DFT results

* NbWTe4, two-dimensional crystal: RPBE electronic density of states near the Fermi level (within about 0.2 eV) 0.637 states/eV per atom
* AgPdAl2 in Fm-3m: revPBE electronic density of states near the Fermi level (within about 0.2 eV) 0.211 states/eV per atom, mean Fermi speed 12.59 10⁵ m/s
* MoSiC2 in P63mc, at 5 GPa: DFT (PBEsol) electronic density of states near the Fermi level (within about 0.2 eV) 0.436 states/eV per atom
* CuHP2O6 in R32: DFT (PBEsol) (remark: doubtful) electronic density of states near the Fermi level (within about 0.2 eV) 0.082 states/eV per atom
* Hf2CN in R-3m: DFT (PBE) electronic density of states near the Fermi level (within about 0.2 eV) 0.229 states/eV per atom, mean Fermi speed 8.882 10⁵ m/s
* ordered Ge2.5Si0.5C in R3m, +1% (0001) biaxial strain: DFT (PBE) electronic density of states near the Fermi level (within about 0.2 eV) 0.062 states/eV per atom, energy difference ΔE with respect to the unstrained lattice 1.981 meV per atom, mean biaxial stress (tension positive) 1.871 GPa
* MnCoPtNi in Pmmm: WC electronic density of states near the Fermi level (within about 0.2 eV) 1.099 states/eV per atom, mean Fermi speed 2.574 10⁵ m/s, spin polarization near the Fermi level 34.57 %, maximum local spin moment 2.841 μ_B
* WNbO4 in P-6m2, -2% (0001) biaxial strain: PBE+D3(BJ) electronic density of states near the Fermi level (within about 0.2 eV) 0.436 states/eV per atom, mean biaxial stress (tension positive) -13.23 GPa